Calculated properties

According to r²SCAN+rVV10, a free-standing (101) slab of polar orthorhombic (Pca21) Hf0.5Zr0.5O2 with 8 cation layers (polar axis c, Hf and Zr in alternating planes, +1.5% biaxial strain, 1 × (OH⁻ on the positive face and H⁺ on the negative face) per 38 Å² cell) (remark: not checked against measurements) has a deviation of the cation interplanar spacing d_7,8 from its bulk value (planes indexed from the surface with positive polarization charge) of -11.4 %.